Simulation summary

Crystal & Case & Functional & Remark & Result \\
\hline
the reaction CHCHCCHO* → CHCHCCH* + O* on Ir(100) & - & harmonic transition-state theory on r2SCAN+rVV10//rev-vdW-DF2 & the same calculation in rev-vdW-DF2 missed its lab check on barriers; the barrier may be too low, as DFT didn't follow the whole path & log10(k$_f$/s⁻¹) at 200 °C 0.5; log10(k$_f$/s⁻¹) at 300 °C 2.7; log10(k$_f$/s⁻¹) at 400 °C 4.3; 300 °C reverse rate constant per site at unit coverages, log10(k/s⁻¹) 2.7 \\
dissociation of C$_2$H$_5$* into CH$_3$CH* and H* on the Si-terminated HfSi(210) surface (lattice parameters b < c < a) & - & harmonic transition-state theory on optB88-vdW//rev-vdW-DF2 & the same calculation in rev-vdW-DF2 missed its lab check on barriers & log10(k$_f$/s⁻¹) at 200 °C 5.6; log10(k$_f$/s⁻¹) at 300 °C 6.8; log10(k$_f$/s⁻¹) at 400 °C 7.7; 300 °C reverse rate constant per site at unit coverages, log10(k/s⁻¹) 3.6 \\
dissociation of adsorbed CF into C and F adatoms on Ru(0001) with 3.9 preadsorbed O atoms per nm² & lateral cell area: 1.02 nm² & harmonic transition-state theory on r2SCAN+rVV10//rev-vdW-DF2 & the same calculation in rev-vdW-DF2 missed its lab check on clean surfaces' barriers & log10(k$_f$/s⁻¹) at 200 °C 1.0; log10(k$_f$/s⁻¹) at 300 °C 3.1; log10(k$_f$/s⁻¹) at 400 °C 4.6; 300 °C reverse rate constant per site at unit coverages, log10(k/s⁻¹) 0.5 \\
the reaction WF6* + Si(CH3)3* → WF5* + SiF(CH3)3* on W(110) & - & harmonic transition-state theory on r2SCAN+rVV10//rev-vdW-DF2 & the same calculation in rev-vdW-DF2 missed its lab check on barriers; an adsorbed state has a lower form, perhaps behind a barrier; the path may rise further; a lower path, on which other bonds change too, may exist; only an estimate, as no saddle converged; further bonds break past the saddle & log10 k$_{fwd}$ (s⁻¹ per site, unit coverages) at 200 °C 5.7; log10 k$_{fwd}$ (s⁻¹ per site, unit coverages) at 300 °C 7.0; log10 k$_{fwd}$ (s⁻¹ per site, unit coverages) at 400 °C 7.9 \\
HCOOH(a) → HCO(a) + OH(a) on Mo(110) precovered with 1.7 × 10¹⁴ C$_6$H$_6$/cm² & lateral cell area: 1.75 nm² & harmonic transition-state theory on r2SCAN+rVV10//rev-vdW-DF2 & the same calculation in rev-vdW-DF2 missed its lab check on clean surfaces' barriers & log10(k$_f$/s⁻¹) at 200 °C 11.9; log10(k$_f$/s⁻¹) at 300 °C 12.2; log10(k$_f$/s⁻¹) at 400 °C 12.4; 300 °C reverse rate constant per site at unit coverages, log10(k/s⁻¹) -2.3 \\
cleavage of SiH$_3$Cl* into SiH$_3$* and Cl* on NiSi(111) with Ni/Si termination and 1.9 preadsorbed EtCp per nm² & lateral cell area: 1.54 nm² & harmonic transition-state theory on optB88-vdW//rev-vdW-DF2 & the same calculation in rev-vdW-DF2 missed its lab check on clean surfaces' barriers; an adsorbed state may be short-lived & log10(k$_f$/s⁻¹) at 200 °C 10.3; log10(k$_f$/s⁻¹) at 300 °C 10.6; log10(k$_f$/s⁻¹) at 400 °C 10.8 \\
reaction Al(C2H5)2(dmap)* → Al(C2H5)(dmap)* + C2H5* on Al-terminated NiAl(100) & dmap: 1-dimethylamino-2-propoxide & harmonic transition-state theory on RPBE//rev-vdW-DF2 & no saddle was found on the path & log10(k$_f$/s⁻¹) at 200 °C 12.9; log10(k$_f$/s⁻¹) at 300 °C 13.0; log10(k$_f$/s⁻¹) at 400 °C 13.1; 300 °C reverse rate constant per site at unit coverages, log10(k/s⁻¹) 3.5; base-10 logarithm of the reactive sticking coefficient at 300 °C -3.2 \\
surface reaction RhCl(PF3)2(ads) + Al(CH3)2(ads) → Al(CH3)2Cl(ads) + Rh(PF3)2(ads) on Rh(100) & - & harmonic transition-state theory on r2SCAN+rVV10//rev-vdW-DF2 & the same calculation in rev-vdW-DF2 missed its lab check on barriers; a bond is so stretched that an adsorbate may be little more than its pieces & log10 k$_{fwd}$ (s⁻¹ per site, unit coverages) at 200 °C 7.8; log10 k$_{fwd}$ (s⁻¹ per site, unit coverages) at 300 °C 8.6; log10 k$_{fwd}$ (s⁻¹ per site, unit coverages) at 400 °C 9.1 \\
reaction Ru(EtCp)2* → Ru(EtCp)* + (EtCp)* on Al-terminated RuAl(100) precovered with 4.3 C2H5 per nm² & lateral cell area: 1.61 nm² & harmonic transition-state theory on optB88-vdW//rev-vdW-DF2 & the same calculation in rev-vdW-DF2 missed its lab check on clean surfaces' barriers; the saddle has no imaginary mode on a rigid slab; DFT didn't follow the whole path; may be too fast, as any rise to the separated fragments isn't counted & log10(k$_f$/s⁻¹) at 200 °C -14.9; log10(k$_f$/s⁻¹) at 300 °C -10.0; log10(k$_f$/s⁻¹) at 400 °C -6.6; log10 γ (reaction probability per gas-phase collision with the surface, no blocking by the layer, 300 °C) -20.9 \\
reaction SiH$_2$Cl$_2$* → SiHCl$_2$* + H* on Si-terminated tetragonal WSi$_2$(112) precovered with 4.8 CH$_3$ per nm² & lateral cell area: 1.24 nm² & harmonic transition-state theory on r2SCAN+rVV10//rev-vdW-DF2 & the same calculation in rev-vdW-DF2 missed its lab check on clean surfaces' barriers; the surface itself rearranges; the saddle is mainly another motion than the bond's breaking & log10(k$_f$/s⁻¹) at 200 °C 0.7; log10(k$_f$/s⁻¹) at 300 °C 2.6; log10(k$_f$/s⁻¹) at 400 °C 3.9; log10 γ (reaction probability per gas-phase collision with the surface, no blocking by the layer, 300 °C) -11.1 \\
the reaction NiCp(NO)* → Ni(Cp)* + NO* on Al-terminated Ni2Al3(10-11) & - & harmonic transition-state theory on optB88-vdW//rev-vdW-DF2 & the same calculation in rev-vdW-DF2 missed its lab check on barriers; it probably has a faster way to split; only an estimate, as no saddle converged; further bonds break past the saddle & log10(k$_f$/s⁻¹) at 200 °C 9.0; log10(k$_f$/s⁻¹) at 300 °C 9.7; log10(k$_f$/s⁻¹) at 400 °C 10.1; 300 °C reverse rate constant per site at unit coverages, log10(k/s⁻¹) -10.8; base-10 logarithm of the reactive sticking coefficient at 300 °C 0.0 \\
reaction Si2Cl6* → 2 SiCl3* on Si-terminated PtSi(011) (axes b < a < c) precovered with 17.7 Pt per nm² & lateral cell area: 1.58 nm² & harmonic transition-state theory on RPBE//rev-vdW-DF2 & a lower path, on which other bonds change too, may exist; only an estimate, as no saddle converged; may be too fast, as any rise to the separated fragments isn't counted; the reactant is unbound in this method, so this means little & log10(k$_f$/s⁻¹) at 200 °C 3.0; log10(k$_f$/s⁻¹) at 300 °C 4.8; log10(k$_f$/s⁻¹) at 400 °C 6.0 \\
reaction HfCpCl3* → HfCpCl2* + Cl* on Hf/N-terminated HfN(100) & - & harmonic transition-state theory on rev-vdW-DF2 & this method missed its lab check on barriers & log10(k$_f$/s⁻¹) at 200 °C 9.4; log10(k$_f$/s⁻¹) at 300 °C 9.9; log10(k$_f$/s⁻¹) at 400 °C 10.3; 300 °C reverse rate constant per site at unit coverages, log10(k/s⁻¹) 8.4; base-10 logarithm of the reactive sticking coefficient at 300 °C 0.0 \\
reaction Co(tmeda)Cl2* → CoCl2* + tmeda* on Co/Si-terminated CoSi(100) precovered with 20.5 Co per nm² & 1.56 nm² cell, tmeda: tetramethylethylenediamine & harmonic transition-state theory on r2SCAN+rVV10//rev-vdW-DF2 & the same calculation in rev-vdW-DF2 missed its lab check on clean surfaces' barriers; the energy of spin polarization is rev-vdW-DF2's; an adsorbed state may be short-lived; it may split as it lands; only an estimate, as no saddle converged; the slab's lower magnetic state isn't used; may be too fast, as any rise to the separated fragments isn't counted; may be off by tenths of an eV, from the treatment of spin & log10(k$_f$/s⁻¹) at 200 °C 11.2; log10(k$_f$/s⁻¹) at 300 °C 11.7; log10(k$_f$/s⁻¹) at 400 °C 12.1 \\
SiH$_2$I$_2$(ads) → SiH$_2$I(ads) + I(ads) on CoSi$_2$(111) (Si termination, Co precoverage 5.4 nm⁻²) & lateral cell area: 1.12 nm² & harmonic transition-state theory on RPBE//rev-vdW-DF2 & an adsorbed state may be short-lived; it may split as it lands; the saddle has no imaginary mode on a rigid slab; the barrier may be too low, as DFT didn't follow the whole path; an earlier saddle may be higher & log10(k$_f$/s⁻¹) at 200 °C 10.6; log10(k$_f$/s⁻¹) at 300 °C 10.9; log10(k$_f$/s⁻¹) at 400 °C 11.2 \\
the reaction AlI3* → AlI2* + I* on Al/Sc-terminated Al3Sc(111) precovered with 7.7 Br per nm² & 1.16 nm² cell & harmonic transition-state theory on r2SCAN+rVV10//rev-vdW-DF2 & the same calculation in rev-vdW-DF2 missed its lab check on clean surfaces' barriers; may be too fast, as any rise to the separated fragments isn't counted & log10(k$_f$/s⁻¹) at 200 °C -6.2; log10(k$_f$/s⁻¹) at 300 °C -2.9; log10(k$_f$/s⁻¹) at 400 °C -0.6; log10 γ (reaction probability per gas-phase collision with the surface, no blocking by the layer, 300 °C) -14.0 \\
CH$_3$CH(CH$_3$)NC(CH$_3$)N* → CH$_3$CH(CH$_3$)NCCH$_3$* + N* on Al/Cu-terminated θ-CuAl$_2$(101) & - & harmonic transition-state theory on r2SCAN+rVV10//rev-vdW-DF2 & the same calculation in rev-vdW-DF2 missed its lab check on barriers; the surface itself rearranges & log10(k$_f$/s⁻¹) at 200 °C -0.6; log10(k$_f$/s⁻¹) at 300 °C 1.5; log10(k$_f$/s⁻¹) at 400 °C 3.1 \\
ZrHBr3* → ZrBr3* + H* on the Al-terminated D0₂₃ ZrAl3(110) surface & - & harmonic transition-state theory on optB88-vdW//rev-vdW-DF2 & the same calculation in rev-vdW-DF2 missed its lab check on barriers & log10(k$_f$/s⁻¹) at 200 °C 6.6; log10(k$_f$/s⁻¹) at 300 °C 7.8; log10(k$_f$/s⁻¹) at 400 °C 8.7; 300 °C reverse rate constant per site at unit coverages, log10(k/s⁻¹) 11.9 \\
dissociation of adsorbed SiCl$_4$ into adsorbed SiCl$_3$ and adsorbed Cl on the Si-terminated (111) surface of NiSi$_2$ precovered with 8.7 Cl per nm² & lateral cell area: 1.15 nm² & harmonic transition-state theory on optB88-vdW//rev-vdW-DF2 & the same calculation in rev-vdW-DF2 missed its lab check on clean surfaces' barriers; the surface itself rearranges; the barrier may be too high, as the path starts above the reactants' lowest state; the layer rearranges into a higher form than its reference, and a lower one may exist; the barrier may be too low, as DFT didn't follow the whole path; may be too fast, as any rise to the separated fragments isn't counted & log10(k$_f$/s⁻¹) at 200 °C -18.0; log10(k$_f$/s⁻¹) at 300 °C -12.6; log10(k$_f$/s⁻¹) at 400 °C -8.8 \\
CH$_3$N(CH)CH$_2$CN(CH)CH$_3$(a) → CH$_3$N(C)CH$_2$CN(CH)CH$_3$(a) + H(a) on the Co(0001) facet & - & harmonic transition-state theory on RPBE//rev-vdW-DF2 & the program warned about an electronic state & log10(k$_f$/s⁻¹) at 200 °C 12.9; log10(k$_f$/s⁻¹) at 300 °C 13.1; log10(k$_f$/s⁻¹) at 400 °C 13.1; 300 °C reverse rate constant per site at unit coverages, log10(k/s⁻¹) 7.1 \\
reaction Sc(Me-amd)Cp2* → Sc(CH3NC(CH3)NCH2)Cp2* + H* on Sc/Si-terminated ScSi(010) (axes c < a < b) & Me-amd: N,N'-dimethylacetamidinate & harmonic transition-state theory on rev-vdW-DF2 & this method missed its lab check on barriers; an adsorbate's ring lies on the surface, and has nearly left its metal; further bonds break past the saddle & log10(k$_f$/s⁻¹) at 200 °C 3.8; log10(k$_f$/s⁻¹) at 300 °C 5.5; log10(k$_f$/s⁻¹) at 400 °C 6.6; 300 °C reverse rate constant per site at unit coverages, log10(k/s⁻¹) 3.8 \\
CNH(ads) → NH(ads) + C(ads) on Pt(111) & - & harmonic transition-state theory on rev-vdW-DF2 & this method missed its lab check on barriers; the saddle has no imaginary mode on a rigid slab; a much lower path may exist & log10(k$_f$/s⁻¹) at 200 °C -8.9; log10(k$_f$/s⁻¹) at 300 °C -5.4; log10(k$_f$/s⁻¹) at 400 °C -2.9; 300 °C reverse rate constant per site at unit coverages, log10(k/s⁻¹) -3.0 \\